Ta4NiSi (space group P4/mcc), wavelength: 633, thickness: 10 by r2SCAN, from the optical spectrum → plasma energy of the free electrons 2.56 eV